Calculated properties

At the DFT-r2SCAN level, costibite CoSbS (space group Pmn21) shows a crystal density of 6.92 g cm⁻³, an energy relative to competing phases of 10 meV atom⁻¹, a cohesive energy E_c of 3.77 eV/atom and an electronic DOS g(E_F) of 0.04 per eV per atom. In the lab, CoSbS (Pmn21) shows a density of 6.89 g/cm³ (costibite, calculated from cell, X-ray).

At the DFT-r2SCAN level, VCr₄TlS₈ (space group Cm) shows a crystal density of 4.59 g cm⁻³, an energy relative to competing phases of 3 meV atom⁻¹ and a cohesive energy E_c of 4.21 eV/atom.